DFT results

Task: estimate the BLYP result for tetragonal perovskite O$_3$SrZr (ε_[001] = -0.8%, uniaxial).
Answer: hole mass (harmonic mean over directions) 2.323 m_e, energy relative to the unstrained cell 0.788 meV/atom and uniaxial stress, positive in tension -2.200 GPa

Task: estimate the r2SCAN+D3(BJ) result for tetragonal BiBrO (ε_[100] = +0.75%, uniaxial) (remark: doubtful).
Answer: hole mass (harmonic mean over directions) 1.021 m_e

Q: What does PBE give for Cd$_5$F$_5$LiO$_3$ in R3m, #160 (remark: doubtful)?
A: The hole mass (harmonic mean over directions) is 1.796 m_e.

Task: estimate the LDA result for Ge$_2$Sc$_2$Te$_5$ in P-3m1, #164 (ε_[1-100] = +1%, uniaxial).
Answer: hole mass (harmonic mean over directions) 0.589 m_e, energy relative to the unstrained cell 0.641 meV/atom and uniaxial stress, positive in tension 0.760 GPa

Q: What does rev-vdW-DF2 give for BrHg in I4/mmm, #139?
A: The hole mass (harmonic mean over directions) is 0.656 m_e.

Q: What does PBE+D3(BJ) give for trigonal Se in P3$_2$21, #154?
A: The hole mass (harmonic mean over directions) is 0.234 m_e.
Experiment gives it a hole mass of 1.4 m_e (trigonal, density-of-states).

Q: What does PBEsol give for NbO$_4$Y in P-4m2, #115 (at a pressure of 8 GPa)?
A: The hole mass (harmonic mean over directions) is 1.376 m_e.

Task: estimate the GLLB-SC result for HfTi3O8 in Cmmm (+3% biaxial strain in the (100) plane, other dimensions held).
Answer: hole mass (harmonic mean over directions) 3.196 m_e